Calculated properties

| Compound | Space group | Method | Result | experimental value |
|---|---|---|---|---|
| KAuSb | Cmcm, orthorhombic | DFT (PBEsol) | magnetic moment per atom 0.00 μB per atom | - |
| Na2ZnSnS4 | I-4 | DFT (r2SCAN) | theoretical density 3.03 g/cm³; signed distance to the hull of all other phases (positive above) 28 meV/atom; cohesive energy (E_coh) 3.33 eV/atom | - |
| MgNiP | P6_3/mmc, hexagonal | DFT (r2SCAN) | ΔEf -0.60 eV/atom | - |
| CaLaAlO4 | I4mm, tetragonal | hybrid DFT (HSE06) | calculated bandgap energy 4.58 eV | - |
| MnB2O4 | I-4, tetragonal | constrained RPA (on PBEsol's bands without spin) | U_cRPA (frontier d bands) 5.4 eV; cRPA Hund's coupling J for the frontier d bands 0.53 eV; cRPA U/W ratio of the frontier d bands 3.63; ratio of the intersite electron-transfer energy cost to the hopping-induced orbital broadening 11.08 | - |
| Li7P5 | Cm, monoclinic | LAK | cell volume per atom 16.2 A^3/atom | - |
| CsAgCdSe2 | Cmme, orthorhombic | r2SCAN+rVV10 | ΔEf -0.84 eV/atom | - |
| LiTl2LuF6 | R-3m | hybrid DFT (HSE06) | calculated bandgap energy 5.83 eV | - |
| sodium tetrafluoroaluminate | Cmcm, orthorhombic | r2SCAN+rVV10 | theoretical density 2.99 g/cm³; signed distance to the hull of all other phases (positive above) 7 meV/atom; cohesive energy (E_coh) 5.04 eV/atom | - |
| Cs4Pb2Sn7 | Imm2 | hybrid DFT (HSE06) | calculated bandgap energy 1.35 eV | - |
| uranium(VI) oxide | Cmmm, orthorhombic | DFT (r2SCAN) | G 34 GPa; Young's modulus E 90 GPa | - |
| silver(I) tungstate | Cm, monoclinic | hybrid DFT (HSE06) | calculated bandgap energy 2.26 eV | Ag2WO4 (β): optical gap 2.93 eV (powder, UV-vis diffuse reflectance) |